formula & symmetry & system & theory & remark & result \\
\hline
NASICON-type BaZr$_4$(PO$_4$)$_6$ & - & native barium interstitial ($\mathrm{Ba_{i}}$) & r2SCAN with HSE06 band edges & further charges may be stable & transition level above valence band (+2/+1) 5.51 eV; transition level below conduction band (+2/+1) 0.92 eV \\
AgScSe2 & P-3m1 & Zr on Sc's site & r2SCAN with HSE06 band edges & - & emission width at 300 K (hole capture at charge 0) 0.24 eV \\
CaCl2-type platinum(IV) oxide & - & platinum vacancy defect (VPt) & r2SCAN with HSE06 band edges & further charges may be stable & transition level above valence band (-1/-2) 1.49 eV; transition level below conduction band (-1/-2) 0.55 eV; transition level above valence band (-2/-3) 1.73 eV; transition level below conduction band (-2/-3) 0.31 eV \\
α-AgF2 & Pbca & (010) surface, ending in F over Ag, from the bulk band edges & r2SCAN & - & ionization energy 7.83 eV \\